DFT results

| compound | symmetry | method | volume [Å3/atom] |
|---|---|---|---|
| Nb4Pt | Fmmm | HSE06 hybrid DFT | 17.2 |
| In4NAs2P | R3m | DFT (PBEsol) | 24.1 |